compound & symmetry & functional & electron effective mass [electron masses] \\
\hline
S4TbTl2Tm & P2/m & r²SCAN+rVV10 & 0.87 \\
AcMo2O8Pa & I-4 & r²SCAN+U & 5.50 \\
CaMnO6SrTi & Pma2 & r²SCAN+U & 0.56 \\
Bi2CeLi2Na & P-3m1 & r²SCAN+rVV10 & 2.60 \\
C15H13FO2 & P-1 & r²SCAN+rVV10 & 18.00 \\
Cl6CuKMo & C2/c & r²SCAN+U+rVV10 & 32.00 \\
BGeLiS4 & I-4 & r2SCAN & 1.30 \\
Ba2K3O6Os & C2/m & r2SCAN & 3.80 \\